First-principles data

Crystal; Symmetry; Case; Theory; Remark; Result
single interstitial K atom in a-MoN; -; starting positions at the largest voids, after relaxation, mean over sites; DFT (r2SCAN); a learned potential made the glass; "Bader charge of K at rest 0.70 e; volume enclosed by the zero-flux surfaces around K at its equilibrium site 14.0 Å³; μ(K) at the equilibrium site 0 Bohr magnetons; nearest-neighbour distance from K at its equilibrium position 2.42 Å"
gaseous GeF2Br; -; name: bromodifluorogermyl radical; binary-encounter-Bethe (BEB) theory on G0W0 levels//ωB97X-D3(BJ); not checked against measurements; "total electron impact ionisation cross-section at 100 eV 8.86 Å²; total electron impact ionisation cross-section at 200 eV 7.30 Å²; total electron impact ionisation cross-section at 500 eV 4.44 Å²; total electron impact ionisation cross-section at 1000 eV 2.73 Å²"
WC; P-6m2; WC structure, uniaxial tensile stress along [2-1-10] superimposed on a constant 2 GPa hydrostatic tension, stress and strain measured from the hydrostatically prestressed state; DFT (r2SCAN); -; "true axial stress σt under 15% tensile strain 58.4 GPa; true axial stress σt under 17.5% tensile strain 62.7 GPa; true axial stress σt under 20% tensile strain 65.8 GPa; true axial stress σt under 22.5% tensile strain 67.7 GPa; true axial stress σt under 25% tensile strain 67.9 GPa; true axial stress σt under 27.5% tensile strain 67.7 GPa"
HF2⁻ attack on a Ga(OH)2(H2O)-OGa(OH)2(H2O) cluster representing Ga2O3 with Ga–O bond rupture in aqueous medium; -; 3 additional explicit H₂O, etchant at 1 mol L⁻¹, path starting with binding of the new group at the metal center; PBE0-D3(BJ)/SMD//B3LYP-D4; "this method missed its lab check; includes the metal's uptake of water; the metal may hold too few waters; forms with a further bridge, which can be much lower, were left out"; ΔG of the product complex vs. separated reactants (25 °C) -17.6 kJ/mol
As dangling bond backed by one each of As, Ga and In, with a SH group added, near the interface of Al2O3 on As-terminated In0.5Ga0.5As(001); -; 1.3 Å from interface 2 on the In0.5Ga0.5As side, bottom As-terminated In0.5Ga0.5As(001) surface in contact with Al2O3; DFT (r2SCAN); "one site in one model; the site was built around H, so may be tight; a lower structure may be missing; the passivant also bonds to other atoms; a nearby site is lower; a lower state of another sort isn't counted; not checked against measurements"; "passivation reaction energy (negative if exothermic) exchanging atoms with orthorhombic S8 and H2 molecules (Fermi level at mid-gap of In0.5Ga0.5As) -0.32 eV; passivation energy ΔE_pass with H2S as precursor and 1/2 H2 as by-product (negative = exothermic), EF at midgap of In0.5Ga0.5As -0.04 eV"
Ge(111) with a single hydrogen atom chemisorbed on each first-layer germanium atom; -; etch step (*Ge)SiI3 + H(g) → *Ge• + SiHI3(g) (H• breaking the last Si-Ge back bond, from the Si side), cell area 1.25 nm²; r²SCAN+rVV10; a state is metallic, and so sensitive to the k-mesh; zero-point correction to the activation barrier (from the start of the path) -0.02 eV
Hf(NMe2)4 adsorbed on AlN(10-10), with one F on each top Al and one H on each top N; -; molecular adsorbate, areal density 1.08 nm⁻²; ωB97M-V//r²SCAN+rVV10; not checked against measurements; adsorption energy, defined as E(adsorbate/surface) − E(surface) − E(free adsorbate) -1.26 eV
SiH2I2 adsorbed on the CO-precovered Si-terminated Mo3Si(110) surface (3.0 CO/nm²); -; supercell area of 1.35 nm²; RPBE//rev-vdW-DF2; "the same calculation in rev-vdW-DF2 missed its lab check on clean surfaces; it may split as it lands"; energy of adsorption (negative = exothermic) -0.79 eV